DFT results

Compound; System; Functional; Remark; Result
La,Si-codoped polar orthorhombic (Pca2_1) HfO2 with La on 6.25% and Si on 3.12% of the cation sites and compensating vacancies on 1.56% of the O sites; fully relaxed Hf29La2SiO63 supercell, one special quasi-random structure; r2SCAN+rVV10; a more distorted form of the stress-free polar phase is lower; "mean Bader charge of La 2.15 e; mean Bader charge of Hf 2.73 e; mean Bader charge of Si 3.27 e; mean Bader charge of O -1.38 e"
non-crystalline In–Ga–Zn oxide with [In]:[Ga]:[Zn] = 5:1:6; "In atom (bonded to 5 O; to 6 O without the defect; 2.38 Å from the defect) at an O vacancy (charge +2; the missing O was bonded to 2 In and 1 Zn; nearest metals Zn at 2.1 Å, In at 2.4 Å, In at 2.4 Å, Zn at 3.0 Å and In at 3.3 Å)"; DFT-r2SCAN; "not checked against measurements; a learned potential made the glass; includes a lasting rearrangement of the glass; without the cell's charged background, about 0.2 eV higher per unit of positive charge; with the core hole its sign may differ"; "initial-state In 1s binding-energy shift (relative to its element's mean in the defect-free film) 0.52 eV; initial-state In 1s binding-energy shift (relative to the same atom without the defect) 0.28 eV"
the first transition state in the aqueous oxidation of the Si-Si bond of SiH3-SiH3 (a cluster model of silicon) by H2O2 with F⁻; "3 further explicit waters, etchant at 1 mol/L, its parts already together, multistep oxidation; at this point: Si-O forms and 2 H transfers"; ωB97M-V/SMD//B3LYP-D4; -; "Si-Si Wiberg bond order (bond to the leaving group) 0.99; intrinsic atomic orbital charge on the central Si 0.46 e; intrinsic atomic orbital charge on the leaving Si 0.36 e; Si-O Wiberg bond order (forming bond) 0.20"
lone HF molecule on substrate-free graphene with a C6 ring vacancy whose 6 perimeter carbon sites are occupied by nitrogen; noncovalently adsorbed; r2SCAN+rVV10; -; "distance of its centre of mass from the sheet's mid-plane 1.96 Å; lateral distance of its centre of mass from the defect's centre 1.01 Å; angle between the line from the molecule's F to its H and the normal that points away from the sheet 161 degrees; Bader charge of the molecule -0.04 e; shortest distance from the molecule's H to the sheet's N 1.88 Å; F-H bond length in the molecule 0.950 Å"
Br atom adsorbed on the Si-terminated (112) surface of tetragonal WSi2; -; optB88-vdW//rev-vdW-DF2; the same calculation in rev-vdW-DF2 missed its lab check; "adsorption energy (negative if bound) -3.29 eV; formation energy (against HBr(g) and H2(g)) -1.66 eV"
gaseous ZrCl4(C2H4); name: tetrachloro(ethylene)zirconium; binary-encounter-Bethe (BEB) theory on Hartree-Fock orbitals with an ωB97M-V threshold; "not checked against measurements; Hartree-Fock's electronic state may differ from DFT's"; "peak total electron-impact ionization cross section 20.2 Å²; electron energy at the peak of the ionization cross section 74 eV"
(0001) surface of β-Si3N4 terminated by NH2 (6.0 nm⁻²) and NH (6.0 nm⁻²); etch step (*N)2(*NH)SiF + HCl(g) + NH3(g) → (*N)2SiClF···*NH2 + NH3(g) (HCl adding across the Si-N back bond (to *NH), with NH3 as the proton's relay), lateral cell size: 1.50 nm²; HSE06-D3(BJ)//r2SCAN+rVV10; "r2SCAN+rVV10 missed its lab check on barriers; a higher saddle may lie on the way; the saddle covers only a later part of the step; the saddle covers only part of the step"; reverse barrier (from an intermediate) 1.84 eV
second transition state in the aqueous cleavage of the Si-O bond of Si(OH)3-OSi(OH)3 (a cluster model of SiO2) by acid hydrolysis with H3O⁺; "3 further explicit waters, etchant at 1 mol/L, associative path; at this point: Si-O breaks and H transfer"; B3LYP-D4/C-PCM; -; "Si-O distance (bond to the leaving group) 2.097 Å; magnitude of the imaginary frequency 347 cm-1"